ZnH2CdO2Cl2 [P3m1] was studied in BEEF-vdW, where its lowest Γ-point phonon frequency excluding acoustic modes (imaginary reported as negative) equals -28.48 cm^-1. Within SevenNet-l3i5 (machine-learned potential), CdO6PbSb2 [R3] is found to have a lowest Γ-point phonon frequency excluding acoustic modes (imaginary reported as negative) of 59.31 cm^-1.